Q: What does DLPNO-CCSD(T)/CBS//B3LYP-D4 plus ωB97M-V/SMD solvation with no outer waters give for the formation of [YF4(H2O)3]⁻ from [YF3(H2O)4] and F⁻ in water with release of H2O (remark: the same calculation in ωB97M-V/SMD missed its lab check; the method's mean absolute error on like measurements is 9.5 log units)?
A: The log stability constant (log₁₀ K) at 25 °C is 11.8.

Q: What does DLPNO-CCSD(T)/CBS//B3LYP-D4 plus ωB97M-V/SMD solvation with no outer waters give for the aqueous equilibrium [Ga(H2O)6]³⁺ + C2H4NO2⁻ ⇌ [Ga(C2H4NO2)(H2O)4]²⁺ + 2 H2O (ligand, in any protonation state: acetohydroxamate) (remark: the same calculation in ωB97M-V/SMD missed its lab check; the method's mean absolute error on like measurements is 9.5 log units)?
A: The log stability constant (log₁₀ K) at 25 °C is 28.6.

Task: estimate the ωB97M-V/C-PCM//B3LYP-D4 with no outer waters result for the aqueous equilibrium [Mn(H2O)6]²⁺ + F⁻ ⇌ [MnF(H2O)5]⁺ + H2O (remark: the same calculation in ωB97M-V/SMD missed its lab check).
Answer: log stability constant (log₁₀ K) at 25 °C 16.6

Task: estimate the ωB97M-V/C-PCM//B3LYP-D4 with no outer waters result for the aqueous complexation of [Co(H2O)6]³⁺ with the dianion C3H2O4²⁻ yielding [Co(C3H2O4)(H2O)4]⁺ plus 2 H2O (ligand, in any protonation state: malonate) (remark: the same calculation in ωB97M-V/SMD missed its lab check).
Answer: log stability constant (log₁₀ K) at 25 °C 47.1

Task: estimate the ωB97M-V/SMD//B3LYP-D4 with no outer waters result for the ligand exchange reaction [Ni(H2O)6]²⁺ + N2H4 → [Ni(N2H4)(H2O)5]²⁺ + H2O in water (ligand, in any protonation state: hydrazine) (remark: this method missed its lab check; the method's mean absolute error on like measurements is 8.1 log units).
Answer: log stability constant (log₁₀ K) at 25 °C 5.9 and standard molar Gibbs energy of reaction at 25 °C -33.7 kJ/mol

Task: estimate the r2SCAN-D4/SMD//B3LYP-D4 with 12 explicit outer waters result for the aqueous equilibrium [Co(C2H4NO2)(H2O)4]⁺ + C2H4NO2⁻ ⇌ [Co(C2H4NO2)2(H2O)2] + 2 H2O (ligand, in any protonation state: glycinate) (remark: the same calculation in ωB97M-V/SMD missed its lab check; the method's mean absolute error on like measurements is 1.9 log units).
Answer: log stability constant (log₁₀ K) at 25 °C 4.9

Task: estimate the ωB97M-V/C-PCM//B3LYP-D4 with no outer waters result for [Ir(NH3)(H2O)5]³⁺ + NH3 ⇌ [Ir(NH3)2(H2O)4]³⁺ + H2O in water (remark: the same calculation in ωB97M-V/SMD missed its lab check).
Answer: log stability constant (log₁₀ K) at 25 °C 15.9

Q: What does LC-ωPBE-D3(BJ)/SMD//B3LYP-D4 with no outer waters give for the aqueous equilibrium [Cu(C3H4N2)(H2O)3]⁺ + C3H4N2 ⇌ [Cu(C3H4N2)2]⁺ + 3 H2O (ligand, in any protonation state: pyrazole) (remark: the same calculation in ωB97M-V/SMD missed its lab check; the method's mean absolute error on like measurements is 8.8 log units)?
A: The log stability constant (log₁₀ K) at 25 °C is 8.5.

Q: What does r2SCAN-D4/SMD//B3LYP-D4 with 12 explicit outer waters give for the solution-phase equilibrium C2H3O2⁻ + [Ca(H2O)8]²⁺ ⇌ [Ca(C2H3O2)(H2O)6]⁺ + 2 H2O (solvent: water) (ligand, in any protonation state: acetate) (remark: the same calculation in ωB97M-V/SMD missed its lab check; the method's mean absolute error on like measurements is 1.9 log units)?
A: The log stability constant (log₁₀ K) at 25 °C is 3.5.

Task: estimate the PBE0-D3(BJ)/SMD//B3LYP-D4 with 12 explicit outer waters result for the aqueous equilibrium [Ce(H2O)9]⁴⁺ + HPO4²⁻ ⇌ [Ce(H2PO4)(OH)(H2O)6]²⁺ + 2 H2O (ligand, in any protonation state: phosphate) (remark: the same calculation in ωB97M-V/SMD missed its lab check; the method's mean absolute error on like measurements is 2.2 log units).
Answer: log stability constant (log₁₀ K) at 25 °C 12.4

Q: What does LC-ωPBE-D3(BJ)/SMD//B3LYP-D4 with no outer waters give for the aqueous equilibrium [Au(SO3)(H2O)]⁻ + SO3²⁻ ⇌ [Au(SO3)2]³⁻ + H2O (ligand, in any protonation state: sulfite) (remark: the same calculation in ωB97M-V/SMD missed its lab check; the method's mean absolute error on like measurements is 8.8 log units)?
A: The log stability constant (log₁₀ K) at 25 °C is 17.9.

Task: estimate the ωB97M-V/SMD//B3LYP-D4 with no outer waters result for the ligand-exchange equilibrium [Cu(NH3)4(H2O)2]²⁺ + NH3 ⇌ [Cu(NH3)5]²⁺ + 2 H2O in water (remark: this method missed its lab check; the method's mean absolute error on like measurements is 8.1 log units).
Answer: log stability constant (log₁₀ K) at 25 °C 2.7 and standard molar Gibbs energy of reaction at 25 °C -15.6 kJ/mol

Task: estimate the r2SCAN-D4/SMD//B3LYP-D4 with 12 explicit outer waters result for the binding of the HO2⁻ anion to [Ba(H2O)9]²⁺ yielding [Ba(HO2)(H2O)8]⁺ + H2O in water (ligand, in any protonation state: peroxide) (remark: the same calculation in ωB97M-V/SMD missed its lab check; the method's mean absolute error on like measurements is 1.9 log units).
Answer: log stability constant (log₁₀ K) at 25 °C 0.5

Task: estimate the ωB97M-V/C-PCM//B3LYP-D4 with no outer waters result for the reaction [YCl(H2O)7]²⁺(aq) + Cl⁻(aq) ⇌ [YCl2(H2O)6]⁺(aq) + H2O (remark: the same calculation in ωB97M-V/SMD missed its lab check).
Answer: log stability constant (log₁₀ K) at 25 °C 6.2

Task: estimate the r2SCAN-D4/SMD//B3LYP-D4 with no outer waters result for the aqueous equilibrium [Ru(H2O)6]³⁺ + C10H12N2O8⁴⁻ ⇌ [Ru(C10H12N2O8)(H2O)]⁻ + 5 H2O (ligand, in any protonation state: ethylenediaminetetraacetate) (remark: the same calculation in ωB97M-V/SMD missed its lab check; the method's mean absolute error on like measurements is 8.8 log units).
Answer: log stability constant (log₁₀ K) at 25 °C 78.5

Task: estimate the LC-ωPBE-D3(BJ)/SMD//B3LYP-D4 with no outer waters result for the aqueous equilibrium [Pt(H2O)4]²⁺ + C6H4N3⁻ ⇌ [Pt(C6H5N3)(OH)(H2O)2]⁺ + H2O (ligand, in any protonation state: benzotriazole) (remark: the same calculation in ωB97M-V/SMD missed its lab check; the method's mean absolute error on like measurements is 8.8 log units).
Answer: log stability constant (log₁₀ K) at 25 °C 27.0